Computed values

r²SCAN+rVV10 run on InBeNaBr4 in P21/m finished: electron band mass = 0.77 m_e
r²SCAN+rVV10 run on potassium tetraselenoantimonate (K3SbSe4) in R3c finished: electron band mass = 0.77 m_e
DFT (r2SCAN) run on SrPbZn2O2S2 in P3m1 finished: electron band mass = 0.33 m_e
r²SCAN+rVV10 run on HfCu2Cs2Se4 in C222 finished: electron band mass = 0.55 m_e
r²SCAN+rVV10 run on Ca2AlO3Cl in P4/nmm finished: electron band mass = 0.80 m_e
r²SCAN+U+rVV10 run on Ga2Mn3Br8 in C2/m finished: electron band mass = 1.50 m_e
DFT (r2SCAN) run on PaTh4O10 in I4/m finished: electron band mass = 3.60 m_e
DFT (r2SCAN) run on PuGdO4 in I41/amd finished: electron band mass = 3.50 m_e